Relaxed structures from a DFT study of the reaction O-Sn(NMe2)3* + H2O → O-Sn(NMe2)2(OH)* + HNMe2 (co-reactant's ligand exchange; following O-H* + Sn(NMe2)4 → O-Sn(NMe2)3* + HNMe2; the grafted Sn is bonded to one O and one OH of the surface) on hydroxylated β-Ga2O3(010), with 5.8 terminal OH and 5.8 bridging OH per nm²

They can include metastable forms and reference structures, such as a clean host or a free molecule. Learned potentials proposed many of the starting structures, and made any amorphous part.

A slab (C4Ga48H44N2O89Sn), relaxed in r2SCAN+rVV10 with the first 64 atoms held:
188
Lattice="11.595 0 0 -2.9132 11.8541 0 0 0 27.5" pbc="T T F"
H 0.086 2.013 6
H 5.876 2.017 6.003
H 3.481 5.823 6.08
H 9.279 5.826 6.08
H 0.776 6.104 6.14
H 6.575 6.106 6.142
H 3.143 9.469 6.338
H 8.938 9.467 6.337
O 2.661 6.245 6.366
O 8.458 6.245 6.366
O -0.102 5.953 6.536
O 5.697 5.956 6.538
O 2.764 10.25 6.752
O 8.56 10.249 6.75
O -0.211 1.915 6.909
O 5.583 1.913 6.912
H -0.789 7.461 7.334
H 5.008 7.463 7.335
H 4.661 0.448 7.402
H 10.461 0.448 7.402
H -1.98 11.414 7.382
H 3.818 11.414 7.382
H 4.384 3.201 7.571
H 10.173 3.206 7.567
Ga 0.117 4.928 8.009
Ga 5.914 4.929 8.009
Ga 2.827 6.977 7.999
Ga 8.624 6.977 8
O 1.466 0.061 8.066
O 7.262 0.062 8.067
O -1.32 7.886 8.054
O 4.476 7.888 8.054
O 1.3 11.826 8.138
O 7.098 11.827 8.137
O 1.547 3.789 8.156
O 7.344 3.789 8.156
O 4.306 3.982 8.152
O 10.102 3.982 8.155
O 1.374 8.075 8.206
O 7.172 8.075 8.206
Ga 1.709 9.922 8.244
Ga 7.506 9.922 8.244
Ga 1.116 1.959 8.26
Ga 6.912 1.959 8.261
Ga 2.921 4.041 9.534
Ga 8.717 4.042 9.535
Ga 4.236 1.048 9.644
Ga 10.034 1.049 9.644
O 2.686 2.036 9.598
O 8.483 2.036 9.598
O 0.06 5.902 9.586
O 5.857 5.903 9.587
O 2.857 5.961 9.554
O 8.654 5.961 9.554
Ga -0.03 7.827 9.558
Ga 5.768 7.827 9.558
O 0.17 9.834 9.603
O 5.967 9.835 9.604
Ga -1.381 10.825 9.586
Ga 4.416 10.825 9.586
O 2.834 9.941 9.747
O 8.632 9.941 9.747
O 0.026 1.931 9.768
O 5.823 1.93 9.769
O 4.148 3.991 11.049
O -1.283 7.876 11.044
O 1.542 3.854 11.125
O 7.332 3.861 11.14
O 9.934 3.981 11.072
Ga -0.046 4.835 11.072
Ga 5.761 4.857 11.09
Ga 2.906 6.984 11.09
Ga 8.695 7.013 11.059
O 4.505 7.881 11.062
O 1.337 7.996 11.14
O 7.124 8.015 11.139
O 4.395 11.827 11.144
O 4.282 0.04 11.183
O 10.067 0.046 11.183
Ga 1.331 1.87 11.214
Ga 7.122 1.888 11.217
Ga 1.555 9.983 11.207
Ga 7.347 9.988 11.204
O -1.397 11.813 11.153
O 2.767 2.044 12.637
O 8.557 2.072 12.65
Ga 2.969 4.039 12.555
Ga 8.771 4.063 12.616
O 0.048 5.871 12.592
O 5.828 5.917 12.602
O 2.853 5.968 12.63
O 8.614 5.985 12.581
Ga -0.091 7.789 12.556
Ga 5.659 7.826 12.596
O 0.118 9.786 12.636
O 5.895 9.803 12.642
Ga 4.345 1.061 12.721
Ga 10.137 1.089 12.705
O 0.156 1.94 12.725
O 5.957 1.922 12.743
O 2.733 9.909 12.728
O 8.52 9.944 12.726
Ga -1.454 10.796 12.696
Ga 4.325 10.816 12.684
O 4.287 3.936 13.982
O -1.344 7.887 14.017
O 1.597 3.86 14.144
O 9.973 4.044 14.115
Ga 0.013 4.834 14.11
Ga 5.827 4.909 14.138
Ga 8.67 7.006 14.092
O 7.111 7.995 14.144
O 4.283 0 14.228
O 10.081 0.067 14.228
Ga 1.388 1.88 14.239
Ga 7.211 1.914 14.224
O 7.379 3.925 14.165
Ga 2.882 6.94 14.202
O 1.31 7.924 14.182
O 4.456 7.865 14.165
Ga 1.473 9.929 14.206
Ga 7.257 10.018 14.197
O -1.43 11.818 14.245
O 4.363 11.831 14.22
Ga 3.184 3.931 15.473
Ga -0.204 7.832 15.521
O 2.802 2.103 15.596
O 8.541 2.14 15.615
O 0.1 5.923 15.606
O 5.735 5.954 15.633
Ga 5.797 7.861 15.565
O 0.085 9.702 15.567
O 5.862 9.765 15.569
O 0.033 1.978 15.663
Ga 8.766 4.062 15.702
O 2.817 5.77 15.652
O 8.67 6.047 15.665
O 2.772 9.838 15.738
O 8.54 9.92 15.712
Ga 4.205 0.945 15.808
Ga 10.001 1.073 15.784
O 5.863 1.88 15.762
Ga -1.381 10.775 15.777
Ga 4.385 10.8 15.751
H -0.097 2.799 16.181
H -0.39 5.442 16.319
H 9.268 6.498 16.313
H 6.444 1.43 16.425
H 2.212 10.226 16.45
H 8.012 10.362 16.418
H 5.113 3.163 16.645
H 3.106 6.086 16.6
O 10.306 4.051 16.857
O 4.46 3.833 16.955
O 7.352 4.272 17.117
O -1.168 7.578 17.081
O 10.185 0.022 17.255
O 1.496 11.788 17.297
O 4.334 11.849 17.253
O -1.234 11.471 17.435
H -1.431 8.393 17.518
Sn 5.594 5.49 17.63
N 6.039 7.66 17.57
H 0.9 0.126 17.685
H 7.389 3.5 17.694
H 8.118 7.249 17.658
H 0.608 11.634 17.671
H 3.507 11.68 17.73
H 6.4 11.759 17.661
H 10.087 4.1 17.791
O 3.657 6.219 17.923
H 4.115 8.516 17.886
H 7.686 8.94 17.975
C 7.383 7.899 18.123
C 5.115 8.539 18.315
H 5.503 9.561 18.29
H 3.12 5.64 18.471
H 7.367 7.701 19.201
H 5.042 8.212 19.356
H 8.051 5.322 19.495
N 5.958 5.133 19.619
H 7.515 3.693 19.953
H 3.95 4.668 20.066
C 7.293 4.772 20.052
H 5.035 3.27 20.159
C 4.961 4.356 20.334
H 7.411 5.017 21.115
H 5.071 4.524 21.413

A slab (C4Ga48H44N2O89Sn), relaxed in r2SCAN+rVV10 with the first 64 atoms held:
188
Lattice="11.595 0 0 -2.9132 11.8541 0 0 0 27.5" pbc="T T F"
H 0.086 2.013 6
H 5.876 2.017 6.003
H 3.481 5.823 6.08
H 9.279 5.826 6.08
H 0.776 6.104 6.14
H 6.575 6.106 6.142
H 3.143 9.469 6.338
H 8.938 9.467 6.337
O 2.661 6.245 6.366
O 8.458 6.245 6.366
O -0.102 5.953 6.536
O 5.697 5.956 6.538
O 2.764 10.25 6.752
O 8.56 10.249 6.75
O -0.211 1.915 6.909
O 5.583 1.913 6.912
H -0.789 7.461 7.334
H 5.008 7.463 7.335
H 4.661 0.448 7.402
H 10.461 0.448 7.402
H -1.98 11.414 7.382
H 3.818 11.414 7.382
H 4.384 3.201 7.571
H 10.173 3.206 7.567
Ga 0.117 4.928 8.009
Ga 5.914 4.929 8.009
Ga 2.827 6.977 7.999
Ga 8.624 6.977 8
O 1.466 0.061 8.066
O 7.262 0.062 8.067
O -1.32 7.886 8.054
O 4.476 7.888 8.054
O 1.3 11.826 8.138
O 7.098 11.827 8.137
O 1.547 3.789 8.156
O 7.344 3.789 8.156
O 4.306 3.982 8.152
O 10.102 3.982 8.155
O 1.374 8.075 8.206
O 7.172 8.075 8.206
Ga 1.709 9.922 8.244
Ga 7.506 9.922 8.244
Ga 1.116 1.959 8.26
Ga 6.912 1.959 8.261
Ga 2.921 4.041 9.534
Ga 8.717 4.042 9.535
Ga 4.236 1.048 9.644
Ga 10.034 1.049 9.644
O 2.686 2.036 9.598
O 8.483 2.036 9.598
O 0.06 5.902 9.586
O 5.857 5.903 9.587
O 2.857 5.961 9.554
O 8.654 5.961 9.554
Ga -0.03 7.827 9.558
Ga 5.768 7.827 9.558
O 0.17 9.834 9.603
O 5.967 9.835 9.604
Ga -1.381 10.825 9.586
Ga 4.416 10.825 9.586
O 2.834 9.941 9.747
O 8.632 9.941 9.747
O 0.026 1.931 9.768
O 5.823 1.93 9.769
O 4.148 3.992 11.048
O -1.283 7.876 11.043
O 1.542 3.855 11.125
O 7.333 3.861 11.14
O 9.933 3.982 11.072
Ga -0.047 4.836 11.073
Ga 5.761 4.857 11.091
Ga 2.906 6.985 11.089
Ga 8.695 7.012 11.06
O 4.505 7.881 11.061
O 1.336 7.996 11.138
O 7.124 8.015 11.139
O 4.396 11.827 11.143
O 4.283 0.04 11.183
O 10.067 0.045 11.182
Ga 1.331 1.87 11.214
Ga 7.122 1.889 11.216
Ga 1.555 9.984 11.206
Ga 7.348 9.988 11.204
O -1.397 11.813 11.152
O 2.767 2.045 12.637
O 8.559 2.072 12.65
Ga 2.968 4.04 12.555
Ga 8.772 4.063 12.619
O 0.046 5.871 12.594
O 5.828 5.917 12.602
O 2.85 5.969 12.629
O 8.613 5.984 12.581
Ga -0.091 7.789 12.555
Ga 5.661 7.826 12.594
O 0.118 9.786 12.635
O 5.895 9.801 12.642
Ga 4.346 1.062 12.722
Ga 10.138 1.088 12.705
O 0.157 1.94 12.725
O 5.958 1.923 12.743
O 2.734 9.908 12.727
O 8.519 9.945 12.726
Ga -1.454 10.796 12.695
Ga 4.326 10.814 12.682
O 4.281 3.942 13.979
O -1.347 7.889 14.014
O 1.595 3.859 14.146
O 9.971 4.044 14.119
Ga 0.011 4.834 14.114
Ga 5.826 4.908 14.139
Ga 8.67 7.003 14.094
O 7.113 7.995 14.146
O 4.285 0 14.229
O 10.079 0.065 14.227
Ga 1.391 1.88 14.239
Ga 7.217 1.914 14.221
O 7.378 3.924 14.171
Ga 2.879 6.941 14.2
O 1.309 7.926 14.18
O 4.455 7.863 14.162
Ga 1.473 9.929 14.205
Ga 7.258 10.016 14.199
O -1.427 11.819 14.242
O 4.367 11.83 14.217
Ga 3.182 3.931 15.477
Ga -0.211 7.834 15.519
O 2.804 2.101 15.597
O 8.543 2.14 15.616
O 2.811 5.772 15.647
O 0.099 5.929 15.606
O 5.748 5.955 15.634
Ga 5.793 7.854 15.561
O 0.085 9.703 15.565
O 5.861 9.758 15.572
O 0.038 1.972 15.665
Ga 8.768 4.061 15.715
O 8.675 6.047 15.667
O 2.771 9.837 15.742
O 8.54 9.932 15.714
Ga 4.386 10.8 15.747
Ga 4.209 0.947 15.81
Ga 10.003 1.074 15.783
O 5.872 1.874 15.755
Ga -1.378 10.78 15.776
H -0.093 2.796 16.18
H -0.381 5.443 16.322
H 9.266 6.502 16.318
H 6.456 1.446 16.428
H 2.212 10.246 16.443
H 8.012 10.387 16.415
H 5.148 3.168 16.59
H 3.04 6.075 16.605
O 4.491 3.83 16.908
O 10.321 4.046 16.851
O 7.375 4.296 17.142
O -1.174 7.586 17.081
O 10.182 0.014 17.249
O 1.51 11.775 17.288
O 4.348 11.827 17.263
O -1.217 11.474 17.433
H -1.441 8.405 17.509
Sn 5.592 5.457 17.627
N 6.027 7.665 17.578
H 0.934 0.156 17.682
H 8.107 7.28 17.681
H 0.623 11.626 17.668
H 3.506 11.689 17.724
H 6.396 11.76 17.655
H 7.381 3.568 17.777
H 10.121 4.087 17.79
H 4.098 8.525 17.84
O 3.617 6.042 17.939
H 7.661 8.98 17.915
C 7.369 7.946 18.116
C 5.087 8.539 18.299
H 5.453 9.57 18.279
H 3.453 6.716 18.599
H 7.367 7.804 19.202
H 5 8.237 19.351
N 5.972 4.794 19.525
H 8.02 5.267 19.496
H 3.951 4.389 19.913
C 7.2 5.146 20.207
C 4.856 4.683 20.443
H 7.123 6.077 20.795
H 7.48 4.351 20.912
H 4.646 5.617 20.993
H 5.076 3.913 21.194

A slab (C4Ga48H44N2O89Sn), relaxed in r2SCAN+rVV10 with the first 64 atoms held:
188
Lattice="11.595 0 0 -2.9132 11.8541 0 0 0 27.5" pbc="T T F"
H 0.086 2.013 6
H 5.876 2.017 6.003
H 3.481 5.823 6.08
H 9.279 5.826 6.08
H 0.776 6.104 6.14
H 6.575 6.106 6.142
H 3.143 9.469 6.338
H 8.938 9.467 6.337
O 2.661 6.245 6.366
O 8.458 6.245 6.366
O -0.102 5.953 6.536
O 5.697 5.956 6.538
O 2.764 10.25 6.752
O 8.56 10.249 6.75
O -0.211 1.915 6.909
O 5.583 1.913 6.912
H -0.789 7.461 7.334
H 5.008 7.463 7.335
H 4.661 0.448 7.402
H 10.461 0.448 7.402
H -1.98 11.414 7.382
H 3.818 11.414 7.382
H 4.384 3.201 7.571
H 10.173 3.206 7.567
Ga 0.117 4.928 8.009
Ga 5.914 4.929 8.009
Ga 2.827 6.977 7.999
Ga 8.624 6.977 8
O 1.466 0.061 8.066
O 7.262 0.062 8.067
O -1.32 7.886 8.054
O 4.476 7.888 8.054
O 1.3 11.826 8.138
O 7.098 11.827 8.137
O 1.547 3.789 8.156
O 7.344 3.789 8.156
O 4.306 3.982 8.152
O 10.102 3.982 8.155
O 1.374 8.075 8.206
O 7.172 8.075 8.206
Ga 1.709 9.922 8.244
Ga 7.506 9.922 8.244
Ga 1.116 1.959 8.26
Ga 6.912 1.959 8.261
Ga 2.921 4.041 9.534
Ga 8.717 4.042 9.535
Ga 4.236 1.048 9.644
Ga 10.034 1.049 9.644
O 2.686 2.036 9.598
O 8.483 2.036 9.598
O 0.06 5.902 9.586
O 5.857 5.903 9.587
O 2.857 5.961 9.554
O 8.654 5.961 9.554
Ga -0.03 7.827 9.558
Ga 5.768 7.827 9.558
O 0.17 9.834 9.603
O 5.967 9.835 9.604
Ga -1.381 10.825 9.586
Ga 4.416 10.825 9.586
O 2.834 9.941 9.747
O 8.632 9.941 9.747
O 0.026 1.931 9.768
O 5.823 1.93 9.769
O 4.148 3.992 11.047
O -1.284 7.876 11.043
O 1.541 3.855 11.124
O 7.332 3.861 11.141
O 9.933 3.981 11.072
Ga -0.048 4.835 11.072
Ga 5.761 4.857 11.09
Ga 2.906 6.985 11.09
Ga 8.695 7.013 11.059
O 4.505 7.881 11.061
O 1.337 7.996 11.138
O 7.123 8.015 11.139
O 4.396 11.826 11.144
O 4.282 0.04 11.183
O 10.066 0.045 11.182
Ga 1.331 1.869 11.214
Ga 7.122 1.888 11.218
Ga 1.556 9.984 11.207
Ga 7.347 9.988 11.204
O -1.397 11.812 11.152
O 2.766 2.044 12.635
Ga 2.966 4.04 12.551
Ga 8.771 4.063 12.62
O 0.046 5.871 12.592
O 5.828 5.917 12.601
O 2.851 5.969 12.63
O 8.613 5.984 12.58
Ga -0.09 7.79 12.555
Ga 5.659 7.826 12.597
O 0.119 9.786 12.635
O 5.894 9.802 12.644
Ga 4.345 1.062 12.721
Ga 10.136 1.088 12.705
O 0.155 1.939 12.725
O 5.958 1.921 12.745
O 8.557 2.072 12.651
O 2.734 9.909 12.727
O 8.519 9.943 12.726
Ga -1.454 10.794 12.695
Ga 4.325 10.816 12.685
O 4.284 3.936 13.974
O -1.345 7.89 14.015
O 1.595 3.859 14.142
O 9.971 4.041 14.118
Ga 0.01 4.833 14.111
Ga 5.825 4.907 14.135
Ga 8.671 7.006 14.09
O 7.111 7.994 14.146
O 4.284 0 14.227
O 10.077 0.066 14.227
Ga 1.388 1.878 14.237
Ga 7.212 1.913 14.228
O 7.377 3.924 14.174
Ga 2.881 6.939 14.204
O 1.31 7.925 14.18
O 4.456 7.863 14.165
Ga 1.474 9.929 14.205
Ga 7.256 10.016 14.198
O -1.428 11.817 14.241
O 4.366 11.829 14.223
Ga 3.18 3.93 15.464
Ga -0.205 7.833 15.519
O 2.801 2.1 15.594
O 8.541 2.143 15.619
O 0.101 5.925 15.604
O 5.733 5.952 15.63
Ga 5.796 7.855 15.567
O 0.086 9.702 15.565
O 5.863 9.757 15.576
O 0.035 1.975 15.662
Ga 8.767 4.062 15.715
O 2.815 5.769 15.652
O 8.677 6.047 15.66
O 2.771 9.837 15.738
O 8.539 9.931 15.71
Ga 4.206 0.943 15.809
Ga 10 1.075 15.782
O 5.866 1.878 15.764
Ga -1.379 10.777 15.775
Ga 4.385 10.796 15.753
H -0.098 2.8 16.176
H -0.387 5.442 16.318
H 9.266 6.503 16.312
H 6.449 1.442 16.434
H 2.213 10.229 16.448
H 8.012 10.385 16.411
H 5.109 3.148 16.636
H 3.097 6.078 16.606
O 4.461 3.83 16.928
O 10.32 4.049 16.853
O -1.168 7.581 17.08
O 10.187 0.017 17.25
O 7.386 4.32 17.155
O 1.499 11.78 17.293
O 4.346 11.837 17.259
O -1.23 11.47 17.434
H -1.425 8.399 17.516
Sn 5.595 5.463 17.62
N 6.05 7.648 17.585
H 0.906 0.13 17.684
H 8.128 7.23 17.685
H 0.612 11.627 17.669
H 3.517 11.682 17.736
H 6.403 11.757 17.658
H 7.382 3.609 17.808
H 10.11 4.089 17.79
O 3.658 6.214 17.923
H 4.123 8.498 17.905
H 7.71 8.943 17.864
C 7.403 7.922 18.102
C 5.127 8.537 18.321
H 5.507 9.562 18.271
H 3.143 5.651 18.508
H 7.407 7.819 19.191
H 5.065 8.241 19.373
N 5.91 4.676 19.496
H 3.964 3.919 19.681
H 7.871 5.401 19.694
C 4.722 4.418 20.288
C 6.983 5.223 20.305
H 4.28 5.321 20.742
H 6.723 6.167 20.814
H 4.975 3.735 21.109
H 7.256 4.505 21.09

A slab (C4Ga48H44N2O89Sn), relaxed in r2SCAN+rVV10 with the first 64 atoms held:
188
Lattice="11.595 0 0 -2.9132 11.8541 0 0 0 27.5" pbc="T T F"
H 0.086 2.013 6
H 5.876 2.017 6.003
H 3.481 5.823 6.08
H 9.279 5.826 6.08
H 0.776 6.104 6.14
H 6.575 6.106 6.142
H 3.143 9.469 6.338
H 8.938 9.467 6.337
O 2.661 6.245 6.366
O 8.458 6.245 6.366
O -0.102 5.953 6.536
O 5.697 5.956 6.538
O 2.764 10.25 6.752
O 8.56 10.249 6.75
O -0.211 1.915 6.909
O 5.583 1.913 6.912
H -0.789 7.461 7.334
H 5.008 7.463 7.335
H 4.661 0.448 7.402
H 10.461 0.448 7.402
H -1.98 11.414 7.382
H 3.818 11.414 7.382
H 4.384 3.201 7.571
H 10.173 3.206 7.567
Ga 0.117 4.928 8.009
Ga 5.914 4.929 8.009
Ga 2.827 6.977 7.999
Ga 8.624 6.977 8
O 1.466 0.061 8.066
O 7.262 0.062 8.067
O -1.32 7.886 8.054
O 4.476 7.888 8.054
O 1.3 11.826 8.138
O 7.098 11.827 8.137
O 1.547 3.789 8.156
O 7.344 3.789 8.156
O 4.306 3.982 8.152
O 10.102 3.982 8.155
O 1.374 8.075 8.206
O 7.172 8.075 8.206
Ga 1.709 9.922 8.244
Ga 7.506 9.922 8.244
Ga 1.116 1.959 8.26
Ga 6.912 1.959 8.261
Ga 2.921 4.041 9.534
Ga 8.717 4.042 9.535
Ga 4.236 1.048 9.644
Ga 10.034 1.049 9.644
O 2.686 2.036 9.598
O 8.483 2.036 9.598
O 0.06 5.902 9.586
O 5.857 5.903 9.587
O 2.857 5.961 9.554
O 8.654 5.961 9.554
Ga -0.03 7.827 9.558
Ga 5.768 7.827 9.558
O 0.17 9.834 9.603
O 5.967 9.835 9.604
Ga -1.381 10.825 9.586
Ga 4.416 10.825 9.586
O 2.834 9.941 9.747
O 8.632 9.941 9.747
O 0.026 1.931 9.768
O 5.823 1.93 9.769
O 4.147 3.978 11.046
O -1.288 7.872 11.041
O 7.339 3.847 11.144
O 1.539 3.852 11.132
O 9.938 3.977 11.073
Ga -0.046 4.84 11.077
Ga 5.764 4.836 11.067
Ga 2.906 6.997 11.076
Ga 8.693 7.002 11.068
O 4.506 7.887 11.052
O 1.333 8.004 11.137
O 7.128 8.016 11.14
O 4.394 11.826 11.147
O 4.279 0.047 11.187
O 10.071 0.046 11.182
Ga 1.326 1.872 11.218
Ga 7.127 1.884 11.217
Ga 1.551 9.989 11.206
Ga 7.348 9.989 11.211
O -1.397 11.819 11.151
Ga 2.968 4.043 12.553
Ga 8.799 4.045 12.632
O 0.036 5.877 12.597
O 5.832 5.904 12.563
O 2.832 5.964 12.604
O 8.607 5.961 12.584
Ga -0.108 7.799 12.558
Ga 5.667 7.822 12.589
O 0.105 9.8 12.636
O 5.892 9.809 12.648
Ga 4.348 1.069 12.725
Ga 10.151 1.066 12.719
O 0.163 1.933 12.739
O 5.965 1.923 12.75
O 2.766 2.056 12.656
O 8.571 2.055 12.66
O 2.721 9.929 12.732
O 8.515 9.964 12.738
Ga -1.462 10.814 12.701
Ga 4.325 10.815 12.689
O 4.282 3.953 13.984
O -1.396 7.89 13.995
O 10.007 4.006 14.125
Ga 0.013 4.86 14.128
Ga 5.861 4.864 14.064
Ga 2.846 6.973 14.145
Ga 8.622 6.981 14.102
O 4.437 7.858 14.099
O 7.089 8.002 14.127
O 4.277 0.019 14.241
O 10.063 0.036 14.24
Ga 7.238 1.907 14.225
O 1.601 3.888 14.18
O 7.407 3.888 14.193
O 1.271 7.944 14.15
Ga 1.447 9.94 14.201
Ga 7.254 9.98 14.223
O -1.414 11.838 14.249
O 4.364 11.824 14.239
Ga 1.403 1.902 14.257
Ga 3.198 3.998 15.489
O 5.872 5.933 15.521
Ga -0.29 7.86 15.51
O 2.833 2.169 15.643
O 2.812 5.836 15.648
O 0.118 5.989 15.608
O 8.725 5.961 15.629
Ga 5.699 7.845 15.58
O 0.059 9.706 15.577
O 5.845 9.72 15.632
O 0.068 1.914 15.684
O 8.563 2.134 15.651
O 2.739 9.838 15.728
Ga 4.218 0.983 15.809
Ga 10.017 1.039 15.793
O 5.874 1.922 15.762
Ga 8.848 4.031 15.765
O 8.543 9.943 15.755
Ga -1.385 10.814 15.79
Ga 4.368 10.771 15.757
H -0.113 2.777 16.141
H -0.328 5.479 16.325
H 3.338 6.347 16.338
H 9.201 6.521 16.309
H 6.454 1.448 16.403
H 2.186 10.234 16.437
H 8.006 10.373 16.464
H 5.085 3.294 16.737
O 10.507 3.982 16.777
O 4.509 4.049 16.981
O 4.356 7.268 17.003
O -1.36 7.601 17.015
O 6.947 7.461 17.21
H -1.882 8.376 17.249
O 10.149 0.011 17.284
O 1.522 11.833 17.305
O 4.321 11.782 17.279
O -1.187 11.567 17.417
Sn 5.882 5.63 17.502
H 1.018 0.335 17.614
H 6.349 11.726 17.649
H 10.421 3.892 17.727
N 7.667 4.361 17.666
H 4.057 7.83 17.723
H 0.627 11.683 17.669
H 3.454 11.682 17.704
H 6.534 2.562 17.925
H 6.867 8.146 17.881
H 8.971 6.002 18.157
H 8.231 2.434 18.35
C 7.362 3.098 18.376
C 8.507 5.136 18.619
H 9.287 4.495 19.044
H 7.105 3.29 19.422
N 5.205 5.781 19.412
H 7.906 5.47 19.475
H 4.597 3.78 19.559
H 5.672 7.824 19.606
C 4.852 4.622 20.202
C 5.51 6.935 20.222
H 3.97 4.849 20.817
H 5.652 4.305 20.893
H 6.401 6.808 20.862
H 4.666 7.16 20.89

A slab (C6Ga48H51N3O89Sn), relaxed in r2SCAN+rVV10 with the first 64 atoms held:
198
Lattice="11.595 0 0 -2.9132 11.8541 0 0 0 27.5" pbc="T T F"
H 0.086 2.013 6
H 5.876 2.017 6.003
H 3.481 5.823 6.08
H 9.279 5.826 6.08
H 0.776 6.104 6.14
H 6.575 6.106 6.142
H 3.143 9.469 6.338
H 8.938 9.467 6.337
O 2.661 6.245 6.366
O 8.458 6.245 6.366
O -0.102 5.953 6.536
O 5.697 5.956 6.538
O 2.764 10.25 6.752
O 8.56 10.249 6.75
O -0.211 1.915 6.909
O 5.583 1.913 6.912
H -0.789 7.461 7.334
H 5.008 7.463 7.335
H 4.661 0.448 7.402
H 10.461 0.448 7.402
H -1.98 11.414 7.382
H 3.818 11.414 7.382
H 4.384 3.201 7.571
H 10.173 3.206 7.567
Ga 0.117 4.928 8.009
Ga 5.914 4.929 8.009
Ga 2.827 6.977 7.999
Ga 8.624 6.977 8
O 1.466 0.061 8.066
O 7.262 0.062 8.067
O -1.32 7.886 8.054
O 4.476 7.888 8.054
O 1.3 11.826 8.138
O 7.098 11.827 8.137
O 1.547 3.789 8.156
O 7.344 3.789 8.156
O 4.306 3.982 8.152
O 10.102 3.982 8.155
O 1.374 8.075 8.206
O 7.172 8.075 8.206
Ga 1.709 9.922 8.244
Ga 7.506 9.922 8.244
Ga 1.116 1.959 8.26
Ga 6.912 1.959 8.261
Ga 2.921 4.041 9.534
Ga 8.717 4.042 9.535
Ga 4.236 1.048 9.644
Ga 10.034 1.049 9.644
O 2.686 2.036 9.598
O 8.483 2.036 9.598
O 0.06 5.902 9.586
O 5.857 5.903 9.587
O 2.857 5.961 9.554
O 8.654 5.961 9.554
Ga -0.03 7.827 9.558
Ga 5.768 7.827 9.558
O 0.17 9.834 9.603
O 5.967 9.835 9.604
Ga -1.381 10.825 9.586
Ga 4.416 10.825 9.586
O 2.834 9.941 9.747
O 8.632 9.941 9.747
O 0.026 1.931 9.768
O 5.823 1.93 9.769
O 4.156 3.982 11.046
O -1.289 7.879 11.044
O 1.54 3.85 11.122
O 7.342 3.862 11.145
O 9.94 3.987 11.067
Ga -0.039 4.84 11.07
Ga 5.764 4.857 11.096
Ga 2.911 7.007 11.067
Ga 8.694 7.004 11.073
O 4.52 7.876 11.062
O 1.333 8.009 11.143
O 7.127 8.008 11.144
O -1.4 11.816 11.15
O 4.395 11.824 11.148
O 4.277 0.042 11.181
O 10.064 0.042 11.182
Ga 1.326 1.871 11.211
Ga 7.127 1.885 11.21
Ga 1.548 9.986 11.205
Ga 7.345 9.98 11.211
Ga 2.98 4.042 12.549
O 2.771 2.056 12.638
Ga 8.78 4.067 12.604
O 0.04 5.89 12.583
O 5.844 5.891 12.619
O 2.823 5.957 12.576
O 8.623 5.984 12.607
Ga -0.121 7.808 12.566
Ga 5.679 7.806 12.624
O 0.096 9.8 12.642
O 5.895 9.798 12.648
Ga 4.353 1.077 12.705
Ga 10.137 1.061 12.719
O 0.151 1.926 12.721
O 5.962 1.943 12.73
O 8.564 2.071 12.659
O 2.712 9.941 12.737
O 8.508 9.934 12.737
Ga -1.481 10.804 12.694
Ga 4.328 10.803 12.686
O 4.289 3.961 14.001
O -1.38 7.876 14.047
O 1.595 3.862 14.13
O 10.004 4.006 14.084
Ga 0.022 4.842 14.086
Ga 2.843 6.957 14.116
Ga 8.616 7.004 14.135
O 4.426 7.851 14.076
O 10.062 0.021 14.236
O 4.278 0.052 14.232
Ga 1.398 1.894 14.225
Ga 7.227 1.916 14.204
O 7.403 3.934 14.224
Ga 5.839 4.919 14.18
O 1.288 7.973 14.172
O 7.06 7.968 14.193
Ga 7.221 9.941 14.222
Ga 1.444 9.979 14.203
O -1.42 11.839 14.231
O 4.375 11.837 14.215
Ga 3.167 3.995 15.474
Ga -0.2 7.863 15.516
O 8.568 2.124 15.639
O 2.805 2.153 15.622
O 2.737 5.805 15.575
O 0.082 5.951 15.554
O 0.066 9.743 15.578
O 5.816 9.736 15.618
O 0.057 1.944 15.651
O 5.912 1.945 15.684
Ga 8.864 4.001 15.668
O 5.754 5.944 15.704
O 8.69 5.958 15.701
Ga 5.465 7.873 15.745
O 8.553 9.936 15.702
Ga 10.031 1.033 15.78
Ga 4.268 1.064 15.775
O 2.716 9.965 15.769
Ga -1.391 10.824 15.772
Ga 4.387 10.846 15.767
H -0.122 2.798 16.117
H -0.292 5.454 16.314
H 9.337 6.371 16.312
H 3.176 6.45 16.264
H 6.483 1.627 16.409
H 8.014 10.334 16.421
H 2.165 10.443 16.439
H 3.223 8.375 16.673
O 10.439 3.992 16.77
O 3.822 7.617 16.756
O 4.301 4.068 17.032
O -1.026 7.57 17.142
H 8.275 7.721 17.121
O 4.427 0.04 17.278
O 10.215 0.029 17.288
O 4.411 11.801 17.319
O -1.292 11.63 17.399
H -1.241 8.379 17.614
H 0.631 11.711 17.64
H 0.732 0.04 17.678
H 2.188 1.931 17.667
H 10.327 3.843 17.71
Sn 5.741 5.505 17.689
H 6.425 11.735 17.676
H 3.862 3.584 17.762
N 6.263 7.639 17.751
H 3.553 11.729 17.762
N 7.482 4.299 17.853
C 7.653 8.048 17.94
H 6.18 2.628 18.028
H 7.695 9.141 17.981
H 7.885 2.281 18.349
H 9.014 5.733 18.27
O 2.391 2.568 18.376
C 7.088 3.019 18.482
H 2.802 5.395 18.543
H 5.409 9.433 18.46
C 8.468 4.928 18.756
C 5.492 8.384 18.768
H 8.07 7.681 18.885
H 4.493 7.982 18.89
H 9.184 4.169 19.093
H 2.45 2.033 19.172
N 4.703 5.297 19.464
C 3.28 5.594 19.501
H 6.891 3.138 19.555
H 8.019 5.321 19.675
H 6.018 8.358 19.728
H 3.069 6.641 19.771
H 2.791 4.959 20.252
H 6.392 5.468 20.719
C 5.316 5.646 20.729
H 5.148 6.693 21.025
H 4.896 5.018 21.528
